{"compound": "cubic TiC (100)/cubic SnF3 (100)", "method": "r²SCAN+rVV10", "d_min (film–substrate) [Å]": 2.10, "interface dipole (ID) [eV]": -1.71}
{"compound": "AlAs/GaAs0.6875Sb0.3125 on GaAs(001)", "method": "HSE06 with spin–orbit coupling", "CBO (GaAs0.6875Sb0.3125 − AlAs) [eV]": 0.004, "VBO (AlAs − GaAs0.6875Sb0.3125) [eV]": -1.067, "theoretical band gap E_g of AlAs [eV]": 1.971, "theoretical band gap E_g of GaAs0.6875Sb0.3125 [eV]": 0.909}